lone Mg adatom at a square-microfaceted A step on Hf(0001); transition-state theory on r²SCAN+rVV10 with PBEsol's prefactor (remark: this method missed its lab check on barriers; the slab's magnetism may be an artefact); hopping rate per path along the step edge, at its foot, at 25 °C 1.3e+08 s⁻¹; hopping rate per path along the step edge, at its foot, at 100 °C 1e+09 s⁻¹; hopping rate per path along the step edge, at its foot, at 250 °C 1.1e+10 s⁻¹; hopping rate per path along the step edge, at its foot, at 400 °C 4e+10 s⁻¹
single Bi atom adsorbed at a close-packed step of Au(100); transition-state theory on RPBE with r²SCAN+rVV10's prefactor (remark: the same calculation in r2SCAN+rVV10 missed its lab check on barriers); hopping rate per path along the step edge, at its foot, at 25 °C 4.1e+06 s⁻¹; hopping rate per path along the step edge, at its foot, at 100 °C 5.7e+07 s⁻¹; hopping rate per path along the step edge, at its foot, at 250 °C 1.1e+09 s⁻¹; hopping rate per path along the step edge, at its foot, at 400 °C 5.9e+09 s⁻¹
single Ni atom adsorbed at a close-packed step of Pt(100); transition-state theory on r²SCAN+rVV10 (remark: this method missed its lab check on barriers); hopping rate per path along the step edge, at its foot, at 25 °C 42 s⁻¹; hopping rate per path along the step edge, at its foot, at 100 °C 7100 s⁻¹; hopping rate per path along the step edge, at its foot, at 250 °C 2.4e+06 s⁻¹; hopping rate per path along the step edge, at its foot, at 400 °C 6.2e+07 s⁻¹
a single In adatom at a close-packed step of W(110); transition-state theory on r²SCAN+rVV10 (remark: this method missed its lab check on barriers; the slab's magnetism may be an artefact); hopping rate per path along the step edge, at its foot, at 25 °C 2.6e+07 s⁻¹; hopping rate per path along the step edge, at its foot, at 100 °C 2.5e+08 s⁻¹; hopping rate per path along the step edge, at its foot, at 250 °C 3.2e+09 s⁻¹; hopping rate per path along the step edge, at its foot, at 400 °C 1.3e+10 s⁻¹
lone Mg adatom at a square-microfaceted A step on Ti(0001); transition-state theory on PBEsol (remark: the same calculation in r2SCAN+rVV10 missed its lab check on barriers); hopping rate per path along the step edge, at its foot, at 25 °C 6.5e+09 s⁻¹; hopping rate per path along the step edge, at its foot, at 100 °C 2.2e+10 s⁻¹; hopping rate per path along the step edge, at its foot, at 250 °C 9.1e+10 s⁻¹
a single Zr adatom at an A step (with a square microfacet) of Re(0001); transition-state theory on PBEsol with r²SCAN+rVV10's prefactor (remark: the same calculation in r2SCAN+rVV10 missed its lab check on barriers); hopping rate per path along the step edge, at its foot, at 25 °C 2.5e+09 s⁻¹; hopping rate per path along the step edge, at its foot, at 100 °C 1e+10 s⁻¹; hopping rate per path along the step edge, at its foot, at 250 °C 4.7e+10 s⁻¹; hopping rate per path along the step edge, at its foot, at 400 °C 1.1e+11 s⁻¹
single Co atom adsorbed at the B step edge (triangular microfacet) of Ru(0001); transition-state theory on r²SCAN+rVV10 with PBEsol's prefactor (remark: this method missed its lab check on barriers; the program warned about an electronic state; the slab's magnetism may be an artefact); hopping rate per path along the step edge, at its foot, at 25 °C 3000 s⁻¹; hopping rate per path along the step edge, at its foot, at 100 °C 180000 s⁻¹; hopping rate per path along the step edge, at its foot, at 250 °C 1.9e+07 s⁻¹; hopping rate per path along the step edge, at its foot, at 400 °C 2.5e+08 s⁻¹
single Sn atom adsorbed at a close-packed step of Ta(110); transition-state theory on r²SCAN+rVV10 with PBEsol's prefactor (remark: this method missed its lab check on barriers; the slab's magnetism may be an artefact); hopping rate per path along the step edge, at its foot, at 25 °C 290000 s⁻¹; hopping rate per path along the step edge, at its foot, at 100 °C 6.9e+06 s⁻¹; hopping rate per path along the step edge, at its foot, at 250 °C 2.6e+08 s⁻¹; hopping rate per path along the step edge, at its foot, at 400 °C 1.9e+09 s⁻¹
single Zr atom adsorbed at the B step edge (triangular microfacet) of Cu(111); transition-state theory on RPBE with r²SCAN+rVV10's prefactor (remark: the same calculation in r2SCAN+rVV10 missed its lab check on barriers; the adatom is metastable, as it's lower once it enters or rearranges the surface); hopping rate per path along the step edge, at its foot, at 25 °C 1.9e+09 s⁻¹; hopping rate per path along the step edge, at its foot, at 100 °C 7.6e+09 s⁻¹; hopping rate per path along the step edge, at its foot, at 250 °C 3.7e+10 s⁻¹; hopping rate per path along the step edge, at its foot, at 400 °C 9e+10 s⁻¹
single Zr adatom at a close-packed step of fcc Co(100); transition-state theory on r²SCAN+rVV10 with RPBE's prefactor (remark: this method missed its lab check on barriers); hopping rate per path along the step edge, at its foot, at 25 °C 3.7e+10 s⁻¹
lone Fe adatom at a square-microfaceted A step on Pd(111); transition-state theory on PBEsol (remark: the same calculation in r2SCAN+rVV10 missed its lab check on barriers; the adatom is metastable, as it's lower once it enters or rearranges the surface); hopping rate per path along the step edge, at its foot, at 25 °C 52 s⁻¹; hopping rate per path along the step edge, at its foot, at 100 °C 8500 s⁻¹; hopping rate per path along the step edge, at its foot, at 250 °C 2.8e+06 s⁻¹; hopping rate per path along the step edge, at its foot, at 400 °C 7.1e+07 s⁻¹
a single Pt adatom at a B step (with a triangular microfacet) of Zr(0001); transition-state theory on PBEsol (remark: the same calculation in r2SCAN+rVV10 missed its lab check on barriers; only a scale, as the barrier is under 3 kT); hopping rate per path along the step edge, at its foot, at 250 °C 7.8e+10 s⁻¹; hopping rate per path along the step edge, at its foot, at 400 °C 1.5e+11 s⁻¹
one adsorbed Mg atom at a B-type step (triangular, {111}-like step face) on Mg(0001); transition-state theory on r²SCAN+rVV10 (remark: this method missed its lab check on barriers; only a scale, as the barrier is under 3 kT); hopping rate per path along the step edge, at its foot, at 400 °C 2e+11 s⁻¹
lone Zn adatom at a square-microfaceted A step on Ag(111); transition-state theory on r²SCAN+rVV10 (remark: this method missed its lab check on barriers); hopping rate per path along the step edge, at its foot, at 25 °C 2.4e+07 s⁻¹; hopping rate per path along the step edge, at its foot, at 100 °C 2.7e+08 s⁻¹; hopping rate per path along the step edge, at its foot, at 250 °C 4.2e+09 s⁻¹; hopping rate per path along the step edge, at its foot, at 400 °C 1.9e+10 s⁻¹
single Mg atom adsorbed at a close-packed step of V(110); transition-state theory on PBEsol (remark: the same calculation in r2SCAN+rVV10 missed its lab check on barriers; the search for paths was incomplete; a saddle lies slightly off the traced path; only a scale, as the barrier is under 3 kT); hopping rate per path along the step edge, at its foot, at 100 °C 1.7e+11 s⁻¹; hopping rate per path along the step edge, at its foot, at 250 °C 3.6e+11 s⁻¹; hopping rate per path along the step edge, at its foot, at 400 °C 5.6e+11 s⁻¹
single Al atom adsorbed at the B step edge (triangular microfacet) of Rh(111); transition-state theory on r²SCAN+rVV10 with PBEsol's prefactor (remark: this method missed its lab check on barriers; the slab's magnetism may be an artefact); hopping rate per path along the step edge, at its foot, at 25 °C 4.1e+07 s⁻¹; hopping rate per path along the step edge, at its foot, at 100 °C 3.9e+08 s⁻¹; hopping rate per path along the step edge, at its foot, at 250 °C 5.1e+09 s⁻¹; hopping rate per path along the step edge, at its foot, at 400 °C 2.1e+10 s⁻¹
single Ni atom adsorbed at the B step edge (triangular microfacet) of Al(111); transition-state theory on RPBE with r²SCAN+rVV10's prefactor (remark: the same calculation in r2SCAN+rVV10 missed its lab check on barriers; the adatom is metastable, as it's lower once it enters or rearranges the surface); hopping rate per path along the step edge, at its foot, at 25 °C 35000 s⁻¹; hopping rate per path along the step edge, at its foot, at 100 °C 1.4e+06 s⁻¹; hopping rate per path along the step edge, at its foot, at 250 °C 1e+08 s⁻¹; hopping rate per path along the step edge, at its foot, at 400 °C 1.1e+09 s⁻¹